When the elementary step CH$_3$C(C)NH$_2$* + * → CH$_3$C(C)NH* + H* on Pt(111) is calculated with harmonic transition-state theory on r²SCAN+rVV10//rev-vdW-DF2 (remark: the same calculation in rev-vdW-DF2 missed its lab check on barriers), the log10 of the forward rate constant in s⁻¹ at 200 °C is 3.4, the log10 of the forward rate constant in s⁻¹ at 300 °C is 5.2, the log10 of the forward rate constant in s⁻¹ at 400 °C is 6.4 and the log10 of the reverse reaction rate per site in s⁻¹ at unit coverages and 300 °C is 8.4.
When a free-standing 0.97 nm diameter [0001] nanowire of Pd2Al3 (P-3m1) (24 atoms per repeat, as Al14Pd10, 300 K, current along the wire) is calculated with DFT-r2SCAN (remark: not checked against measurements), the ballistic conductance G$_b$ is 6.25 G₀, the ballistic conductance per unit area is 0.654 ×10¹⁵ S/m², the (G$_{bal}$/A)/(G$_{bal}$/A)_bulk is 1.50 and the conductivity ratio σ/σ$_{bulk}$ assuming equal, constant relaxation times is 0.975.
We ran harmonic transition-state theory on RPBE//rev-vdW-DF2 on the dissociation of Si$_2$H$_6$* into SiH$_3$SiH$_2$* and H* on the Si-terminated C54 TiSi$_2$(111) surface precovered with 15.4 F atoms/nm² (surface cell area 1.36 nm²) (remark: the surface itself rearranges; the layer rearranges into a lower form than its reference; it may split as it lands; the layer has a lower arrangement that the search missed; counts from the reactant's rearranged layer; the top may be too high, as its layer is in a higher form than the reactant's; may include a further rebuilding of the surface; the reactant is unbound in this method, so this means little) and found that its log10 of the forward rate constant in s⁻¹ at 200 °C is -12.5, its log10 of the forward rate constant in s⁻¹ at 300 °C is -8.4 and its log10 of the forward rate constant in s⁻¹ at 400 °C is -5.5.
When the first transition state for hydrolysis of the Si-Ge bond of the SiGe cluster model Si(OH)$_3$-Ge(GeH$_3$)$_3$ in aqueous solution (3 further explicit waters, in pure water, associative path; at this point: Si-O forms) is calculated with B3LYP-D4/C-PCM, the Si-Ge bond distance (bond to the leaving group) is 2.387 Å, the magnitude of the imaginary vibrational frequency is 104 cm⁻¹, the forming Si–O bond distance is 2.258 Å and the angle between the forming bond and the leaving-group bond is 88 deg.